{"compound": "m-ZrO2(-111) hydroxylated with 4.5 bridging OH nm⁻²", "system": "reaction [C6H5N]H* + MoO2Cl2 → [C6H5N]MoO2Cl* + HCl at a full inhibitor layer of aniline (bound by aniline + OH* → C6H6N* + H2O; 2.3 per nm²), less one molecule per cell,, slab cell with a surface area of 1.33 nm²", "method": "HSE06-D3(BJ)//r2SCAN+rVV10", "remark": "not checked against measurements", "reaction energy between isolated reactants and isolated products [eV]": -1.99}
{"compound": "hydroxyl-terminated α-Al2O3(0001), 15.3 bridging OH per nm²", "system": "reaction O-H* + Si2Cl6 → O-Si(SiCl3)Cl2* + HCl (first ligand exchange; SiCl3 = trichlorosilyl), lateral cell area of 1.37 nm²", "method": "ωB97M-V//r2SCAN+rVV10", "remark": "not checked against measurements", "E_rxn at the most stable site found (separated products vs. separated reactants) [eV]": -1.09}
{"compound": "H-terminated Si(001)-(2×1) except at the reaction site", "system": "reaction B2H6(g) → BH3* + BH3(g) (dissociative adsorption; one BH3 stays on the Ga atom) at the two atoms of one dimer (bare Si and bare Ga), lateral cell area of 2.36 nm²", "method": "r2SCAN+rVV10", "remark": "the saddle covers only part of the step", "R(B-Ga) in the transition-state geometry, new bond [Å]": 2.43, "transition-state interatomic distance of the B–B bond broken in the reaction [Å]": 1.87, "TS bond length of the shorter of the two B–H bonds that are cleaved [Å]": 1.33, "TS bond length of the longer of the two B–H bonds that are cleaved [Å]": 1.69, "lower bound on the TS imaginary frequency [1/cm]": 336}
{"compound": "layered hexagonal phase of AlN containing calcium at 8.33% and vanadium at 4.17% of the cation sites, constrained to stay flat", "system": "fully relaxed Al42Ca4V2N48 supercell, one special quasi-random structure", "method": "r2SCAN+rVV10", "mean Bader charge on Al atoms [e]": 2.52, "mean Bader charge on Ca atoms [e]": 1.39, "mean Bader charge on V atoms [e]": 2.00, "mean Bader charge on N atoms [e]": -2.40}
{"compound": "isolated surface vacancy on fcc-Cu(331)", "system": "larger surface supercell with 180 sites in total, non-reconstructed", "method": "PBEsol", "remark": "the same calculation in r2SCAN missed its lab check on pure metals' adatoms", "hopping barrier along [-110] [eV]": 0.65, "activation energy for migration across [-110] [eV]": 1.32}
{"compound": "Ru(0001), with a quarter layer of O in hcp hollows (2×2)", "system": "Cl atom (bonded to Ru of the surface; one of 3 alike) of reacted InCl3 (split into In (on Ru) and 3 × Cl (on Ru)), coverage 0.99 per nm²", "method": "RPBE ΔSCF on r2SCAN+rVV10 geometries", "remark": "its lab check passed, but had no case like this; other products may be lower", "Cl 2p3/2 core-level binding energy relative to EF (calibrated against one experimental peak) [eV]": 197.37}
{"compound": "aqueous cleavage of the Si-Si bond of SiH-Si at a corner of a ten-atom cage cut from silicon and capped with H, as on a (111) face (a cluster model of silicon) by F⁻", "system": "1 M etchant, 3 more waters treated explicitly, associative channel", "method": "ωB97M-V/SMD//B3LYP-D4", "remark": "this method missed its lab check", "gas-phase electronic energy component of the Gibbs free energy of activation at 25 °C [kJ/mol]": -55.3, "implicit-solvent correction to the activation free energy at 25 °C [kJ/mol]": 103.5, "ΔZPVE term in ΔG‡ (25 °C) [kJ/mol]": -4.4, "thermal enthalpy component of the free energy barrier at 25 °C [kJ/mol]": -1.7, "ΔG‡ − ΔH‡ at 25 °C (entropic term, −TΔS‡) [kJ/mol]": 61.4}
{"compound": "gas-phase reaction Al(CH3)2Cl → Al(CH2)Cl + CH4", "method": "transition-state theory on CCSD(T)//PBE0-D3(BJ) with Lindemann falloff", "remark": "the same calculation in ωB97M-V missed its lab check on main-group rates", "lg(k/s⁻¹) at 300 °C in 100 Pa of N2": -18.3}
{"compound": "2H-MoS2", "space_group": "P63/mmc", "system": "In on Mo's site", "method": "DD-RSH-CAM", "remark": "a lower state may be missing; this method missed its lab check on levels", "zero-phonon line for electron capture in charge state 0 [eV]": 1.03, "Franck-Condon shift dFC for capture of an electron by a center of charge 0 [eV]": 0.01, "vertical emission energy for radiative electron capture by the 0 state [eV]": 1.02, "photoluminescence linewidth at 300 K for recombination of a conduction-band electron with the defect in charge state 0 [eV]": 0.06}
{"compound": "amorphous InGaZnO4 of low density (4.75 g/cm³)", "system": "Zn atom (bonded to 4 O; 3.57 Å from the defect) at interstitial H (charge +1; as a hydroxyl; nearest metals In at 2.6 Å, In at 2.7 Å, Zn at 3.0 Å, Zn at 3.6 Å and Zn at 3.8 Å)", "method": "LAK on r2SCAN geometries", "remark": "such values missed their lab check; a learned potential made the glass", "⁶⁷Zn quadrupolar coupling constant C_Q [MHz]": 27.3}
{"compound": "alpha-quartz SiO2", "space_group": "P3221", "system": "As on Si's site next to interstitial H, charge -1, spin 1/2, about C1 symmetry", "method": "DD-PBE0 on HSE06 geometries", "remark": "this charge is never the stable one", "total net spin on arsenic atoms [electrons]": 0.69, "total net spin on hydrogen atoms [electrons]": 0.02, "total net spin on oxygen atoms [electrons]": 0.28, "total net spin on silicon atoms [electrons]": 0.01}
{"compound": "bixbyite In2O3", "space_group": "Ia-3", "system": "F on O's site next to interstitial F, charge +1, spin 1/2, about C1 symmetry", "method": "HSE06", "total net spin on fluorine atoms [electrons]": 0.03, "total net spin on indium atoms [electrons]": -0.03, "total net spin on oxygen atoms [electrons]": 1.00}
{"compound": "halite-type AlN with scandium replacing 25% of the host cations", "system": "fully relaxed Al36Sc12N48 supercell, one special quasi-random structure", "method": "HSE06 on r2SCAN+rVV10 geometries", "remark": "this method missed its lab check", "calculated electronic band gap (counting any defect levels) [eV]": 3.0}
{"compound": "gas-phase reaction BH2(NiPr2) → BH + HNiPr2", "method": "ωB97M(2)//PBE0-D3(BJ)", "remark": "not checked against measurements", "ΔH(298 K) of reaction [kJ/mol]": 506.5}
{"compound": "solid Mo2(O2CCF3)4", "system": "molecular crystal, space group P-1, 1 formula unit per primitive cell", "method": "PBE0-D4//rev-vdW-DF2", "remark": "the same calculation in rev-vdW-DF2 missed its lab check on differences between like compounds; melting and decomposition are ignored; this method overstates metal-organics' vapor pressures, on average over tenfold; a very soft mode may overstate the entropy and pressure", "log₁₀(P_sat/Pa) at 25 °C": -1.5, "log₁₀(P_sat/Pa) at 50 °C": 0.1, "log₁₀(P_sat/Pa) at 100 °C": 2.7, "log₁₀(P_sat/Pa) at 150 °C": 4.6, "temperature for a sublimation pressure of 1 Torr [K]": 361}
{"compound": "the gas-phase reaction GaH2I → GaH + HI", "method": "ωB97M(2)//PBE0-D3(BJ)", "remark": "not checked against measurements", "ΔH(298 K) of reaction [kJ/mol]": 195.8}